- SrCa2Al, (110) film, about 8 Å thick (on the ordered crystal's own axes), with Sc for the outermost Ca: GGA-PBEsol work function φ 3.12 eV
- GeSbTe3, As substituting for Ge in a sheet, 25% As: r²SCAN work function φ 4.98 eV
- cubic PtPS (space group #198), (001) facet, 8.7 Å slab: GGA-PBEsol work function φ 5.30 eV
- tetragonal ScMnRuSi2 (space group #119), (100) facet, 3.9 Å slab: r²SCAN work function φ 4.15 eV
- orthorhombic Ti3S (space group #63), (010) facet, 9.2 Å slab: WC work function φ 3.43 eV
- monoclinic Zr2TiSnTe8 (space group #10), ultrathin sheet, 1-layer-thick film: DFT-LDA work function φ 5.29 eV
- In2Ga4Te3S3, Te-site Bi (next to 3 Ga) in a sheet, 1 out of 9: TASK (remark: doubtful) work function φ 5.54 eV
- La3Au2Si4 (space group C2/m), (010) surface, 6.4 Å film: r²SCAN work function φ 3.49 eV